Calculated properties

Calculations on Si_Al–Ge_Al in alpha-Al2O3 (R-3c) (charge +1, spin 1/2, about C1 symmetry, nucleus: Al with 6 O at 1.84 to 2.00 Å, 3.43 Å from the atom with the most spin) with DD-PBE0 on HSE06 geometries (remark: this charge is never the stable one) yield a quadrupole coupling eQVzz/h of ²⁷Al of -3.47 MHz and a net spin on the atom (in its Voronoi cell) of 0.003 electrons. With PBE0-D3(BJ)//ωB97X-D3(BJ), we obtain for the product complex of the gas-phase protolysis Ni(CH2CHCH2)Cp + H2O2 → Ni(OOH)Cp + CH3CHCH2 (S = 0) (remark: not checked against measurements) an enthalpy at 298 K relative to the separated reactants of -24.2 kJ/mol.